Calculated properties

monoclinic ZrO2, C substituting for Zr, charge state 0, off-center C resembling a vacancy-interstitial pair, defect density 1e20 cm⁻³, RTA at 300 K by HSE06 (partly with r2SCAN force constants) + T-matrix and Boltzmann transport (remark: the same calculation in r2SCAN missed its lab check; the host's anharmonic force constants fit less well than usual) => cutoff phonon mean free path for 50% accumulation of κ_lat 21 nm
2H-MoSe2 (space group P63/mmc) doped with 2.0×10²¹ cm⁻³ antimony occupying 6.25% of the selenium sites, bulk layered host at its undoped r2SCAN+rVV10 lattice constants, regularly spaced neutral dopants, without spin-orbit effects by HSE06 on r2SCAN+rVV10 geometries (remark: not checked against measurements) => doping-induced shift of the lowest sublevel of the split Ec (minority spin, ↓) 0.045 eV, minority-spin spectral weight of the lowest CBM sublevel 84 %, energy of the second-lowest minority-spin CBM-derived level relative to the undoped CBM 0.209 eV, CBM spectral weight in the second lowest of its split levels (minority spin) 8 %
the aqueous cleavage of the Ge-Ge bond of Ge(GeH3)(OH)F-GeH3 (a cluster model of germanium) by water, 3 further explicit waters, in pure water, associative path by ωB97M-V/SMD//B3LYP-D4 (remark: this method missed its lab check) => Eel(reactant complex) − Eel(separated reactants) -34.9 kJ mol⁻¹, relative electronic energy of TS1 (Ge–O formation and 2 H transfers, separated reactants taken as zero) 26.3 kJ mol⁻¹, ΔE_elec of the first intermediate (adduct) vs. separated reactants 14.3 kJ mol⁻¹, relative electronic energy of TS2 (Ge–Ge scission, separated reactants = 0) 90.2 kJ mol⁻¹, electronic energy of the second intermediate (bond cleaved, new group on the central atom) relative to the separated reactants 86.9 kJ mol⁻¹, electronic energy change from the separated reactants to transition state 3 (hydrogen transfer) 91.1 kJ mol⁻¹
α-quartz SiO2(0001) surface with 9.7 geminal OH groups per nm², etch step (*O)2SiF2 + HCl(g) + NH3(g) → (*O)SiClF2 + *OH + NH3(g) (HCl breaking the Si-O back bond, with NH3 as the proton's relay), 1.44 nm² supercell by r2SCAN+rVV10 (remark: not checked against measurements; a proton is already shared or passed in the adsorbed state) => simultaneous adsorption energy of both reactant molecules (below zero when bound) -1.66 eV
reaction Co(tmeda)Cl2* → Co(CH3N(CH2)CH2CH2N(CH3)CH3)Cl2* + H* on Si-terminated CoSi2(111), tmeda: tetramethylethylenediamine by harmonic transition-state theory on rev-vdW-DF2 (remark: this method missed its lab check on barriers; the barrier may be far too high, as the path may not begin at the reactant's lowest pose) => log₁₀ of the forward rate constant kf (s⁻¹) at 200 °C 1.4, log₁₀ of the forward rate constant kf (s⁻¹) at 300 °C 3.6, log₁₀ of the forward rate constant kf (s⁻¹) at 400 °C 5.2
the aqueous cleavage of the Ge-Si bond of Ge(OH)2-Si on an edge of a ten-atom cage cut from silicon and capped with H, as on a (100) face, with Si elsewhere (a cluster model of SiGe) by F⁻, 3 further explicit waters, etchant at 1 mol/L, associative path by PBE0-D3(BJ)/SMD//B3LYP-D4 (remark: this method missed its lab check; ωB97M-V's barriers for Ge and SiGe are far above those from measured etch rates) => Δ‡G at 25 °C (greatest increase from the reactants or any preceding local minimum) 115.9 kJ mol⁻¹, log10 of the reaction rate per bond in 1/s from the Eyring equation at 25 °C with 1 M etchant -7.5
reaction [Zr(OH)4(H2O)2] + C6H9N3O2 ⇌ [Zr(C6H8N3O2)(OH)3(H2O)] + 2 H2O in aqueous solution, ligand, in any protonation state: L-histidinate by PBE0-D3(BJ)/SMD//B3LYP-D4 with 12 explicit outer waters (remark: not checked against measurements, and ωB97M-V/SMD's mean absolute error on binding constants is 2.5 log units) => decadic logarithm of Keq at 25 °C 3.2
180° wall with an (010) wall plane in the polar o-phase (Pca2_1) of HfO2, Pbca-like wall (tetragonal pattern reversed, polar layers in register), +2% biaxial strain across the polar axis by LDA on r2SCAN+rVV10 geometries (remark: not checked against measurements) => domain wall energy per unit area -4.2 mJ/m²
freestanding rutile-type GeO2 (P42/mnm) nanosheet with (101) faces and a thickness of 6 cation layers, cell: 2×1, cell area: 46 Å², HF uptake: 5 per face per cell by r2SCAN+rVV10 (remark: not checked against measurements) => surface formation energy (mean of both faces, relative to the crystal and free HF at 0 K) -0.96 J/m2, 0 K formation energy E_f relative to bulk rutile (P42/mnm) and HF(g) -230.8 meV per cation, adsorption energy per HF relative to the bare film (negative if favorable) -1.748 eV
amorphous Ga-Zn oxide (Ga:Zn = 1:1), Ga atom (neighbours O at 1.84, 1.85, 1.85 and 1.89 Å; nearest metal Zn at 3.19 Å; 4.93 Å from the defect) at an O vacancy holding one H (charge 0; as H on metal; the missing O was bonded to 1 Ga and 3 Zn; nearest metals Zn at 1.8 Å, Zn at 1.9 Å, Ga at 1.9 Å, Ga at 2.9 Å and Zn at 3.0 Å) by r2SCAN (remark: a learned potential made the glass; it may ionize in a larger cell; this form is never the stable one in HSE06) => integrated s spin density within the atom's PAW sphere 0.009 electrons, on-site p spin magnetisation within the PAW radius 0.004 electrons, d-orbital spin population in the atom's PAW sphere 0.001 electrons
amorphous In-Ga-Zn oxide (In:Ga:Zn = 1:2:1), O atom (bonded to 3 Ga at 1.85 to 1.92 Å), defect-free, quenched sample 7 by HSE06 on r2SCAN geometries (remark: such values missed their lab check; a learned potential made the glass) => ¹⁷O quadrupole coupling C_Q (eQV_zz/h) 4.95 MHz
pristine titanium (0001) substrate, F atom (bonded to 3 Ti of the surface; one of 2 alike) of reacted hexafluoroacetylacetone (enol) (split into C5HF4O2 (on Ti), 2 × F (on Ti) and H (on Ti)), surface coverage 0.84 nm⁻² by r2SCAN ΔSCF on r2SCAN+rVV10 geometries (remark: its lab check passed, but had no case like this; other products may be lower) => EB(F 1s) (EF = 0, calibrated to one experimental line) 685.85 eV